Computed values

- Ba2CoAuN in P4/mmm, at 1.5 GPa: PBEsol frequency of the lowest Γ-point optical mode (negative values denote imaginary frequencies) 29.75 cm^-1
- Ag2GeS3 in Cmc21: MACE-MPA-0 (machine-learned potential) formation enthalpy -0.23 eV/atom; vs experiment: formation enthalpy = -198 kJ/mol (298 K, EMF)